According to HSE06, Sn substituting for Mn in L12 Mn3Ge in Pm-3m (1 in 24) has a density of states within about 0.4 eV of the Fermi energy of 0.524 states/eV per atom, a spin polarization near the Fermi level of -54.11 % and a largest atomic spin magnetic moment of 4.042 μ_B.